DFT results

We ran r2SCAN on r2SCAN+rVV10 geometries on a freestanding (110)-oriented monoclinic ZrO₂ (P21/c) thin film with a thickness of 8 cation layers (adsorbate density 5 H₂O/39 Å² on each face) (remark: the same calculation in r2SCAN+rVV10 missed its lab check) and found that its surface energy (mean of both faces, relative to the crystal and free H2O at 0 K) is -0.84 J/m2 and its E_ads per H₂O on the clean slab (negative if exothermic) is -1.122 eV.
We ran one-shot HSE06 on r2SCAN+rVV10 orbitals and geometries on a free-standing (100) film of 6 cation layers cut from polar orthorhombic (Pca21) HfO2 (polar axis c, 2×1 cell, bare) (remark: not checked against measurements) and found that its surface energy (mean of both faces) is 1.53 J/m2, its total energy relative to the bulk m-phase (P21/c) is 474.1 meV per cation and its E(parent bulk) − E(monoclinic P21/c bulk) is 71.9 meV per cation.